Computed values

Within transition-state theory on PBEsol with r2SCAN+rVV10's prefactor, a single iridium adatom on iridium (111) with copper on a quarter of the top-layer lattice sites (remark: not checked against measurements; the added element's arrangement is assumed) is found to have a hop frequency per pathway in the easiest direction at 25 °C of 0.00051 s⁻¹, a hop frequency per pathway in the easiest direction at 100 °C of 0.74 s⁻¹, a hop frequency per pathway in the easiest direction at 250 °C of 3000 s⁻¹ and a hop frequency per pathway in the easiest direction at 400 °C of 300000 s⁻¹. Within r²SCAN, a Zn atom (neighbours O at 1.89, 1.90 and 1.97 Å; nearest metal Ga at 2.89 Å; 2.1 Å from the defect) at an O vacancy (charge +1; the missing O was bonded to 1 In, 1 Ga and 1 Zn; nearest metals Ga at 1.9 Å, Zn at 2.1 Å, Zn at 2.6 Å, In at 3.0 Å and Ga at 3.7 Å) in amorphous InGaZnO_x (In/Ga/Zn molar ratio 2/1/2) (remark: a learned potential made the glass; this form is never the stable one in HSE06) is found to have an atomic s spin population ρ_s in the PAW sphere of 0.023 electrons, a p-projected spin density integrated over the atomic PAW sphere of 0.041 electrons and a n_d↑ − n_d↓ in the atom's PAW sphere of 0.015 electrons.